Calculations on the (114) facet of tetragonal BaPd<sub>2</sub>As<sub>2</sub> (I4/mmm) with r2SCAN meta-GGA yield an electron work function of 3.78 eV.